Crystal  Space group  Case  Method  Remark  Result
CrNbF6 (chromium niobium fluoride)  P4/mmm, #123  ferromagnetically ordered  DFT-LDA  -  calculated energy gap 0.00 eV
intermetallic PrPd2In  Fm-3m, #225  -  OFR2  -  calculated energy gap 0.00 eV
CdSnGePAs  P1  -  PET-MAD-S 1.6 (machine-learned potential)  -  GH 29.03 GPa; Hill Young's modulus EH 74.27 GPa; Poisson's ratio from the Hill-averaged bulk and shear moduli 0.279; polycrystalline longitudinal elastic wave velocity vl 4.098 km/s; polycrystalline transverse sound velocity 2.267 km/s; Debye temperature ΘD from the average sound velocity 260.4 K
Ti8SnGeN4O2  Imm2, #44  -3.6% equibiaxial strain in (001)  r2SCAN meta-GGA  -  mean atomic volume 11.1 Å³/atom
Hf2ZrVN4 (hafnium zirconium vanadium nitride)  Pmmm, #47  lattice fixed to that of Hf2ZrTiN4  optB86b-vdW  -  density of electronic states g(E) within roughly 0.2 eV on either side of the Fermi level 0.522 states/eV per atom; largest on-site spin moment 0.000 Bohr magnetons
1T-NbS2  P-3m1, #164  uniaxial strain ε = -0.5% along [0001]  GFN1-xTB (tight binding)  doubtful: it relaxed to a cell whose proportions differ from the given one's by over 8%  density of electronic states g(E) within roughly 0.2 eV on either side of the Fermi level 1.119 states/eV per atom; average band velocity magnitude at EF 2.050 10⁵ m/s; strain energy 0.336 meV/atom; applied uniaxial stress (σ > 0 for tension) -0.869 GPa
In2Se (indium selenide)  P-3m1, #164  -  r2SCAN meta-GGA  doubtful: it includes the strain energy of another functional's geometry  energy difference ΔE with respect to the Pnnm phase -65.53 meV/atom
cubic RbCdF3  Pm-3m  -  MS-B86bl  doubtful  directionally averaged hole effective mass (harmonic mean) 1.106 m_e
double perovskite La2FeCoO6  R-3, #148  -  r2SCAN meta-GGA  -  largest on-site spin moment 3.933 Bohr magnetons
Co2TaSi2 (cobalt tantalum silicide)  I4/mmm, #139  +1.2% equibiaxial strain in (100)  PET-OMat-S (machine-learned potential)  -  strain energy 3.281 meV/atom; mean in-plane stress (negative in compression) 3.509 GPa
TiPtS4  P2/m  -  vdW-DF-C09  -  calculated energy gap 0.40 eV
CsRb2Au3Sb2 (cesium rubidium gold antimonide)  R-3m, #166  lattice fixed to that of CsK2Au3Sb2  OFR2  -  E_onset (α = 10 μm⁻¹) 1.802 eV; optical reflectivity at a wavelength of 589 nm 42.43 %; 589 nm refractive index 4.158; k (589 nm) 1.512; 193 nm refractive index 1.241; k (193 nm) 1.284
Y3PdNiCuSi3  P-6, #174  -1.2% equibiaxial strain in (0001)  HSE06 hybrid DFT  -  calculated energy gap 0.00 eV
ZnCd3SeTe3  R3m, #160  -  BLYP  doubtful: the gap is so narrow that the bands may be inverted  me* 0.05 m_e
InAlPSb  P3m1, #156  -  PBE0-1/3  -  calculated lowest direct bandgap 1.961 eV
CoMo2Si2 (cobalt molybdenum silicide)  C2/m, #12  -  r2SCAN meta-GGA  -  density of electronic states g(E) within roughly 0.2 eV on either side of the Fermi level 0.630 states/eV per atom
La2RhCuB2N2  P-4m2, #115  -  HSE12  -  bulk modulus 153 GPa
Ti3RuZn2  P4/mmm  +1% uniaxial strain along [001]  DFT (PBEsol)  -  density of electronic states g(E) within roughly 0.2 eV on either side of the Fermi level 0.460 states/eV per atom; strain energy 0.342 meV/atom; applied uniaxial stress (σ > 0 for tension) 0.892 GPa
Sn2Si7C  R3m, #160  -  DFT (PBEsol)  -  mean atomic volume 20.4 Å³/atom
NbVSi3C5  P3m1  -  SevenNet-l3i5 (machine-learned potential)  -  wavenumber of the lowest-lying optical phonon at the Brillouin zone centre (negative if imaginary) 65.74 cm⁻¹
intermetallic FeCo3  Pm-3m, #221  lattice fixed to that of TiCo3  r2SCAN meta-GGA  -  density of electronic states g(E) within roughly 0.2 eV on either side of the Fermi level 0.619 states/eV per atom; average band velocity magnitude at EF 4.560 10⁵ m/s; spin polarization near EF -56.74 %; largest on-site spin moment 2.928 Bohr magnetons
intermetallic MgTiZn  P4/nmm, #129  lattice fixed to that of MgHfZn  TM  -  density of electronic states g(E) within roughly 0.2 eV on either side of the Fermi level 0.719 states/eV per atom
ScNi2Si3 (scandium nickel silicide)  I4/mmm, #139  -  HSE06 hybrid DFT  -  calculated energy gap 0.00 eV
Hg3ZnS2Te2  P3m1, #156  -  SevenNet-0 (machine-learned potential)  -  bulk modulus 40 GPa
CuHgAlTe3 (copper mercury aluminum telluride)  Cm, #8  -  r2SCAN meta-GGA  -  bulk modulus 49 GPa
Ti3VCN  Amm2, #38  -  vdW-DF2  -  calculated energy gap 0.00 eV
MgCdS2 (magnesium cadmium sulfide)  P4/mmm, #123  P = 3 GPa  SCAN  -  mean atomic volume 18.4 Å³/atom
CrSiO3  Pmma, #51  ↑↑↓ spin order  r²SCAN+rVV10  -  largest on-site spin moment 3.672 Bohr magnetons; energy relative to the ferromagnetically initialized state -55.39 meV per Cr atom
K2UO4 (potassium uranium oxide)  Cmmm, #65  -  HSE06+BSE  doubtful  ground-state direct-exciton binding energy 2.294 eV; first bright exciton energy EX 2.748 eV
Rb2TlCl5 (rubidium thallium chloride)  I4mm, #107  -  AM05  -  average ε∞ 2.710; E_onset (α = 10 μm⁻¹) 2.889 eV; optical reflectivity at a wavelength of 589 nm 9.987 %; 589 nm refractive index 1.924; k (589 nm) 0.000; 193 nm refractive index 1.961
CdHgBe2S4 (cadmium mercury beryllium sulfide)  I-42m, #121  -  MACE-MPA-0 (machine-learned potential)  -  GH 28.83 GPa; Hill Young's modulus EH 75.12 GPa; elastic stiffness coefficient c11 84.64 GPa; elastic stiffness coefficient c12 47.63 GPa; elastic stiffness coefficient c13 51.53 GPa; elastic stiffness coefficient c33 105.0 GPa
FeCoPd4Ni5  Cm  -1.5% biaxial strain in the (001) plane  DFT (PBEsol)  -  mean atomic volume 12.0 Å³/atom